An O atom (neighbours Zn at 1.93 Å (which has 4 O), Zn at 1.98 Å (4 O), Zn at 2.05 Å (4 O), In at 2.22 Å (6 O); 2.14 Å from the defect) at an O vacancy (charge +2; the missing O was bonded to 3 In and 1 Zn; nearest metals Zn at 1.7 Å, In at 2.6 Å, In at 2.7 Å, In at 2.8 Å and Zn at 3.2 Å) in amorphous In-Zn oxide (In:Zn = 1:3) was studied in LAK with a full core hole on r2SCAN geometries (remark: such values missed their lab check; a learned potential made the glass; includes a lasting rearrangement of the glass), where its defect-induced shift of the same atom's O K-edge onset equals -0.29 eV and its shift in the center of gravity of the O K-edge absorption relative to the same atom without the defect equals 0.30 eV.
An O atom (neighbours Ga at 1.82 Å (which has 4 O), In at 2.10 Å (4 O), In at 2.23 Å (5 O); 3.16 Å from the defect) at an O vacancy (charge +2; the missing O was bonded to 1 In and 2 Zn; nearest metals In at 2.3 Å, Zn at 2.5 Å, Zn at 2.8 Å, Ga at 3.2 Å and Ga at 3.4 Å) in amorphous InGaZnO4 with a low mass density of 4.75 g cm⁻³ was studied in r2SCAN with a full core hole (remark: such values missed their lab check; a learned potential made the glass), where its defect-induced shift of the same atom's O K-edge onset equals -0.89 eV and its shift in the center of gravity of the O K-edge absorption relative to the same atom without the defect equals -0.04 eV.
An O atom (neighbours Ga at 1.78 Å (which has 4 O), Ga at 1.78 Å (4 O); 3.63 Å from the defect) at an O vacancy (charge 0; the missing O was bonded to 3 Ga; nearest metals Ga at 1.3 Å, Ga at 1.7 Å, Ga at 2.4 Å, Ga at 3.3 Å and Ga at 3.7 Å) in amorphous Ga2O3 was studied in LAK with a full core hole on r2SCAN geometries (remark: such values missed their lab check; a learned potential made the glass), where its defect-induced shift of the same atom's O K-edge onset equals -1.17 eV and its shift in the center of gravity of the O K-edge absorption relative to the same atom without the defect equals -0.15 eV.
Within r2SCAN with a full core hole, an O atom (neighbours Ga at 1.82 Å (which has 4 O), Zn at 2.04 Å (3 O), In at 2.10 Å (5 O); 2.38 Å from the defect) at an O vacancy (charge +2; the missing O was bonded to 2 In, 1 Ga and 1 Zn; nearest metals Zn at 1.8 Å, Ga at 2.5 Å, In at 2.6 Å, In at 2.7 Å and Zn at 3.5 Å) in amorphous multicomponent oxide with In, Ga and Zn cations in a mole ratio of 4:2:3 (remark: such values missed their lab check; a learned potential made the glass; the structure isn't a minimum in HSE06) is found to have a defect-induced shift of the same atom's O K-edge onset of 0.83 eV and a shift in the center of gravity of the O K-edge absorption relative to the same atom without the defect of 0.07 eV.
Within r2SCAN with half a core hole, an O atom (of a hydroxyl; neighbours Ga at 1.99 Å (which has 5 O), Ga at 2.00 Å (4 O), In at 2.44 Å (6 O); H at 0.970 Å; 0.97 Å from the defect) at interstitial H (charge +1; as a hydroxyl; nearest metals Ga at 2.5 Å, Ga at 2.6 Å, In at 2.9 Å, In at 3.3 Å and Zn at 3.5 Å) in amorphous multicomponent oxide with In, Ga and Zn cations in a mole ratio of 1:3:2 (remark: such values missed their lab check; a learned potential made the glass) is found to have a defect-induced shift of the same atom's O K-edge onset of 2.39 eV and a shift in the center of gravity of the O K-edge absorption relative to the same atom without the defect of 1.11 eV.
An O atom (of a hydroxyl; neighbours Ga at 1.89 Å (which has 4 O), Zn at 2.04 Å (5 O); H at 1.005 Å; 1.0 Å from the defect) at interstitial H (charge +1; as a hydroxyl; nearest metals Zn at 2.3 Å, Ga at 2.4 Å, Zn at 2.9 Å, Zn at 3.0 Å and In at 3.0 Å) in amorphous multicomponent oxide with In, Ga and Zn cations in a mole ratio of 2:1:1 was studied in r2SCAN with a full core hole (remark: such values missed their lab check; a learned potential made the glass; the structure isn't a minimum in HSE06), where its defect-induced shift of the same atom's O K-edge onset equals 1.46 eV and its shift in the center of gravity of the O K-edge absorption relative to the same atom without the defect equals 1.11 eV.
Within r2SCAN with a full core hole, an O atom (neighbours Zn at 1.93 Å (which has 4 O), Zn at 1.94 Å (4 O), Zn at 1.96 Å (4 O), In at 2.09 Å (5 O); 2.98 Å from the defect) at an O vacancy (charge +2; the missing O was bonded to 2 In and 2 Zn; nearest metals Zn at 2.2 Å, Zn at 2.7 Å, In at 2.9 Å, Ga at 3.1 Å and Ga at 3.1 Å) in amorphous multicomponent oxide with In, Ga and Zn cations in a mole ratio of 3:1:1 (remark: such values missed their lab check; a learned potential made the glass) is found to have a defect-induced shift of the same atom's O K-edge onset of -0.23 eV and a shift in the center of gravity of the O K-edge absorption relative to the same atom without the defect of 0.15 eV.
An O atom (of a hydroxyl; neighbours Ga at 1.87 Å (which has 4 O), Zn at 1.93 Å (4 O); H at 1.012 Å; 1.01 Å from the defect) at interstitial H (charge +1; as a hydroxyl; nearest metals Zn at 2.3 Å, Ga at 2.4 Å, Ga at 2.7 Å, Zn at 2.9 Å and Zn at 3.1 Å) in amorphous In-Ga-Zn oxide (In:Ga:Zn = 1:1:2) was studied in r2SCAN with a full core hole (remark: such values missed their lab check; a learned potential made the glass; includes a lasting rearrangement of the glass), where its defect-induced shift of the same atom's O K-edge onset equals 1.64 eV and its shift in the center of gravity of the O K-edge absorption relative to the same atom without the defect equals 1.18 eV.
Within r2SCAN with half a core hole, an O atom (neighbours Ga at 1.82 Å (which has 4 O), Ga at 1.89 Å (5 O), In at 2.09 Å (5 O); 2.66 Å from the defect) at an O vacancy (charge 0; the missing O was bonded to 1 In, 2 Ga and 1 Zn; nearest metals Ga at 1.6 Å, In at 1.7 Å, Ga at 2.5 Å, Zn at 2.6 Å and In at 3.8 Å) in amorphous In-Ga-Zn oxide (In:Ga:Zn = 1:2:1) (remark: such values missed their lab check; a learned potential made the glass) is found to have a defect-induced shift of the same atom's O K-edge onset of -0.10 eV and a shift in the center of gravity of the O K-edge absorption relative to the same atom without the defect of -0.17 eV.
Within r2SCAN with half a core hole, an O atom (neighbours In at 2.11 Å (which has 5 O), In at 2.26 Å (5 O), In at 2.26 Å (5 O), In at 2.62 Å (6 O); 2.75 Å from the defect) at an O vacancy (charge 0; the missing O was bonded to 3 In; nearest metals In at 1.5 Å, In at 2.0 Å, In at 2.3 Å, In at 3.4 Å and In at 3.6 Å) in amorphous In2O3 (remark: such values missed their lab check; a learned potential made the glass; it may ionize in a larger cell) is found to have a defect-induced shift of the same atom's O K-edge onset of -0.23 eV and a shift in the center of gravity of the O K-edge absorption relative to the same atom without the defect of -0.08 eV.
Within LAK with a full core hole on r2SCAN geometries, an O atom (of a hydroxyl; neighbours In at 2.19 Å (which has 5 O), In at 2.48 Å (6 O), In at 2.56 Å (6 O); H at 0.969 Å; 0.97 Å from the defect) at interstitial H (charge +1; as a hydroxyl; nearest metals Zn at 2.3 Å, Zn at 2.5 Å, In at 2.6 Å, Zn at 2.9 Å and In at 2.9 Å) in amorphous InZnO_x (In/Zn = 1/1) (remark: such values missed their lab check; a learned potential made the glass) is found to have a defect-induced shift of the same atom's O K-edge onset of 2.01 eV and a shift in the center of gravity of the O K-edge absorption relative to the same atom without the defect of 1.16 eV.
An O atom (of a hydroxyl; neighbours Ga at 1.91 Å (which has 5 O), In at 2.23 Å (6 O), Zn at 2.24 Å (6 O); H at 0.994 Å; 0.99 Å from the defect) at interstitial H (charge +1; as a hydroxyl; nearest metals Ga at 2.3 Å, Zn at 2.5 Å, In at 2.6 Å, In at 2.9 Å and Ga at 2.9 Å) in amorphous multicomponent oxide with In, Ga and Zn cations in a mole ratio of 1:3:6 was studied in LAK with a full core hole on r2SCAN geometries (remark: such values missed their lab check; a learned potential made the glass), where its defect-induced shift of the same atom's O K-edge onset equals 2.07 eV and its shift in the center of gravity of the O K-edge absorption relative to the same atom without the defect equals 1.20 eV.
Within r2SCAN with half a core hole, an O atom (neighbours Zn at 1.88 Å (which has 4 O), Zn at 1.91 Å (4 O), In at 2.07 Å (5 O); 3.73 Å from the defect) at an O vacancy (charge 0; the missing O was bonded to 3 In; nearest metals In at 2.0 Å, Zn at 2.2 Å, In at 2.4 Å, In at 2.5 Å and In at 2.9 Å) in amorphous multicomponent oxide with In, Ga and Zn cations in a mole ratio of 5:1:3 (remark: such values missed their lab check; a learned potential made the glass; the structure isn't a minimum in HSE06; it may ionize in a larger cell) is found to have a defect-induced shift of the same atom's O K-edge onset of -0.44 eV and a shift in the center of gravity of the O K-edge absorption relative to the same atom without the defect of 0.06 eV.
An O atom (of a hydroxyl; neighbours In at 2.23 Å (which has 6 O), In at 2.35 Å (6 O), In at 2.41 Å (6 O); H at 0.971 Å; 0.97 Å from the defect) at interstitial H (charge +1; as a hydroxyl; nearest metals In at 2.5 Å, In at 2.6 Å, In at 2.6 Å, In at 2.9 Å and In at 3.1 Å) in amorphous In-Ga-Zn oxide (In:Ga:Zn = 10:1:1) was studied in r2SCAN with half a core hole (remark: such values missed their lab check; a learned potential made the glass), where its defect-induced shift of the same atom's O K-edge onset equals 2.19 eV and its shift in the center of gravity of the O K-edge absorption relative to the same atom without the defect equals 1.48 eV.
An O atom (of a hydroxyl; neighbours Zn at 2.00 Å (which has 4 O), Zn at 2.03 Å (4 O), Zn at 2.08 Å (6 O); H at 1.002 Å; 1.0 Å from the defect) at interstitial H (charge +1; as a hydroxyl; nearest metals Zn at 2.4 Å, Zn at 2.4 Å, Zn at 2.5 Å, Zn at 2.7 Å and Zn at 2.8 Å) in amorphous multicomponent oxide with In, Ga and Zn cations in a mole ratio of 1:1:4 was studied in LAK with a full core hole on r2SCAN geometries (remark: such values missed their lab check; a learned potential made the glass), where its defect-induced shift of the same atom's O K-edge onset equals 1.74 eV and its shift in the center of gravity of the O K-edge absorption relative to the same atom without the defect equals 1.24 eV.
An O atom (of a hydroxyl; neighbours In at 2.23 Å (which has 6 O), In at 2.25 Å (6 O), In at 2.36 Å (6 O); H at 0.989 Å; 0.99 Å from the defect) at interstitial H (charge +1; as a hydroxyl; nearest metals In at 2.6 Å, In at 2.7 Å, In at 2.8 Å, In at 2.9 Å and In at 3.0 Å) in amorphous InGaO_x (In/Ga = 3/1) was studied in LAK with a full core hole on r2SCAN geometries (remark: such values missed their lab check; a learned potential made the glass; includes a lasting rearrangement of the glass), where its defect-induced shift of the same atom's O K-edge onset equals 2.07 eV and its shift in the center of gravity of the O K-edge absorption relative to the same atom without the defect equals 1.20 eV.